First-principles data

At the a calculation of effective masses (r²SCAN on HSE06's structure, without spin-orbit coupling) level, Ra2LuSbO6 (Fm-3m, no. 225) shows an avg. mh* of 2.90 m0, an electron DOS mass of 0.33 m0, an effective electron mass mn* in the direction of lowest mass of 0.34 m0, a m*e along the heaviest axis of 0.34 m0, an energy of the next band above the CBM at the same k-point, relative to the CBM of 1.80 eV and a m*_DOS,h of 12.85 m0.

According to r²SCAN, averaged at 300 K, NaCuO2 (C2/m, no. 12) has an avg. mh* of 3.11 m0.

According to r²SCAN, averaged at 300 K, Sr2CdP2 (Pmmn) has an avg. mh* of 0.35 m0.

At the r²SCAN+rVV10, averaged at 300 K level, Bi3SI3 (P21/m, no. 11) shows an avg. mh* of 0.76 m0.

At the r²SCAN, averaged at 300 K level, In4S3 (Pnnm, no. 58) shows an avg. mh* of 0.40 m0.

At the a calculation of effective masses (r²SCAN on HSE06's structure, without spin-orbit coupling) level, Sr3SnSe2S2 (Fmm2, no. 42) shows an avg. mh* of 0.22 m0, an electron DOS mass of 0.56 m0, an effective electron mass mn* in the direction of lowest mass of 0.15 m0, a m*e along the heaviest axis of 4.68 m0, an energy of the next band above the CBM at the same k-point, relative to the CBM of 0.29 eV and a m*_DOS,h of 0.67 m0.

At the r²SCAN+rVV10, averaged at 300 K level, IrIBr2 (C2/m, no. 12) shows an avg. mh* of 1.20 m0.

According to r²SCAN+rVV10, averaged at 300 K, SiSbH (Cmc21, no. 36) has an avg. mh* of 0.48 m0.

According to r²SCAN+U, averaged at 300 K, Cs2NiVI6 (Fm-3m, no. 225) has an avg. mh* of 2.72 m0.

According to a calculation of effective masses (r²SCAN on HSE06's structure, without spin-orbit coupling), Mg2AsN3 (Cmc21, no. 36) has an avg. mh* of 1.43 m0, an electron DOS mass of 0.30 m0, an effective electron mass mn* in the direction of lowest mass of 0.27 m0, a m*e along the heaviest axis of 0.33 m0, an energy of the next band above the CBM at the same k-point, relative to the CBM of 1.75 eV and a m*_DOS,h of 2.97 m0.

According to r²SCAN+D4, averaged at 300 K, Hf2NbHS6 (P63/mmc, no. 194) has an avg. mh* of 0.50 m0.

According to r²SCAN+U+rVV10, averaged at 300 K, MnPtBr6 (R-3, no. 148) has an avg. mh* of 2.62 m0.